Computed values

## Cr2TaMoC4 [Pmm2], Pmm2 order with 22% unlike pairs
PET-OMat-S (machine-learned potential) results
total energy with respect to the Pmm2 configuration with 44% unlike-atom pairs: -2.387 meV/atom